Computed values

Calculations on Sr4MoRuO8 [Cmmm] with PET-MAD-S 1.6 (machine-learned potential) yield a bulk modulus K of 137 GPa. With PBEsol+SOC, we obtain for Al substituting for Ge in TiTaSiGe [Pmm2] (25% Al) a DOS within ~0.4 eV of E_F of 0.525 states/eV per atom.